When Cr on the Ta site (CrTa) (6-fold site) in NTa [P-62m] (5.56% Cr-doped) is calculated with r2SCAN meta-GGA (remark: doubtful: the cells may differ in a second way, such as a distortion that only some of them made, so their differences needn't come from the stated change), the DOS near EF (about ±0.4 eV) is 0.132 states/eV per atom, the spin polarisation of the electronic states near the Fermi level is 33.34 %, the net spin magnetization integrated over the cell is 2.225 μB and the maximum site-projected spin moment is 2.297 μB.
When Cs2Rb4Au6SbAs3 [Pm] is calculated with DFT (PBEsol), the mean interatomic distance between antimony and its 3 nearest neighbouring atoms is 2.643 Å and the mean interatomic distance between arsenic and its 3 nearest neighbouring atoms is 2.510 Å.
When Al2Rb2SSe3 [Pm] is calculated with r2SCAN meta-GGA, the mixing enthalpy with respect to Ama2 RbAlS2 and Ama2 RbAlSe2 is -2.115 meV per atom.
We ran WC on Hf3Mg5(110) surface [P4/mmm] (slab thickness = 4.4 Å) (remark: doubtful: it includes the strain energy of another functional's geometry) and found that its specific surface energy is 1.27 J m⁻².
When B substituting for N (next to 2 Hf and 4 Y) in Y4HfN5 [I4/m] (1 in 15) is calculated with HSE06 hybrid DFT, the DOS near EF (about ±0.4 eV) is 0.086 states/eV per atom.
We ran DFT (PBEsol) on Cu on the Co site (CuCo) in BCo6Zr2 [Fm-3m] (1 in every 24 substituted) and found that its substitution energy E_sub is 0.35 eV.
When a (110) thin film of AuGa2Pt (roughly 9 angstroms thick, using the ordered phase's crystallographic axes) is calculated with r2SCAN meta-GGA, the calculated E_gap is 0.00 eV.
We ran r2SCAN+rVV10 on FeIrLaSi2(100) surface [I-4m2] (slab thickness = 12.2 Å) (remark: doubtful) and found that its DOS near EF (about ±0.2 eV) is 0.487 states/eV per atom, its spin polarisation of the electronic states near the Fermi level is -0.02 % and its maximum site-projected spin moment is 2.536 μB.
When Ni2Si4Ti3 [C2/m] is calculated with DFT (PBEsol), the cell volume per atom is 13.3 A^3/atom.
When AgCsO [I4/mmm] is calculated with DD-RSH-CAM, the calculated widest gap in the density of states around EF is 4.251 eV and the calculated energy gap between occupied and unoccupied states is 4.251 eV.
When AgCa4Cd3 [Im-3m] is calculated with PET-OMat-S (machine-learned potential), the transverse elastic wave velocity in the polycrystal is 1.865 km/s and the θD from elastic constants is 204.0 K.
When Zn on the Al site (ZnAl) in AlBaPd2 [R-3m] (1 in every 8 substituted) is calculated with DFT-LDA (remark: doubtful: it includes the strain energy of another functional's geometry), the substitution energy E_sub is 0.71 eV.
When Au4CaCd2(100) surface [I4/mmm] (slab thickness = 7.1 Å) is calculated with HSE06 hybrid DFT (remark: doubtful: it includes the strain energy of another functional's geometry), the specific surface energy is 0.93 J m⁻².
When a neutral vanadium monovacancy (v_V) in Fe3TaV2 [P4/mmm] (supercell size: 24 atoms, reference: pure elements) is calculated with PET-OMat-S (machine-learned potential), the defect formation energy is 2.59 eV.
We ran r2SCAN meta-GGA on Li on the Au site (LiAu) in Au2Ge2MgSr [C2/m] (1 in every 8 substituted) (remark: doubtful) and found that its substitution energy E_sub is 0.31 eV.
We ran rVV10 on Re on the Fe site (ReFe) (next to 4 Fe and 4 Ge) in D03 Fe3Ge (1 in every 24 substituted) and found that its DOS near EF (about ±0.4 eV) is 0.901 states/eV per atom, its spin polarisation of the electronic states near the Fermi level is -9.67 %, its net spin magnetization integrated over the cell is 42.24 μB and its maximum site-projected spin moment is 2.543 μB.
When BaCrF8Sr2 [P-1] is calculated with r2SCAN+rVV10, the cell volume per atom is 16.2 A^3/atom.
When neutral Nb on the Pd site (NbPd) in Nb5PdTa2 [I4/mmm] (simulation box of 32 atoms) is calculated with HISS, the DOS near EF (about ±0.4 eV) is 0.848 states/eV per atom.
When Zn on the Cu site (ZnCu) in Al3Cu2NiZr3 [P31m] (1 in every 6 substituted) is calculated with r2SCAN meta-GGA, the DOS near EF (about ±0.4 eV) is 0.462 states/eV per atom.
When a neutral La monovacancy (VLa) (7-fold site) in GeLa3Pt3 [P-1] (supercell size: 28 atoms, reference: pure elements) is calculated with r2SCAN+rVV10, the defect formation energy is 3.56 eV.
We ran DFT (PBEsol) on the (001) surface of Mg2La2Sb2N [I4/mmm] (8.0 Å film) and found that its calculated E_gap is 0.00 eV.
When AsCdNa(001) surface [Pnma] (slab thickness = 8.0 Å) is calculated with HISS, the calculated smallest direct gap is 0.857 eV.
We ran rVV10 on a free-standing 2D crystal of AsGeSe [C2/m] (1L) and found that its ionization energy is 4.83 eV.
When a neutral C interstitial defect (C_i) in Nb3W5 [Im-3m] (simulation box of 32 atoms) is calculated with r2SCAN meta-GGA, the maximum host-atom displacement is 0.323 Å.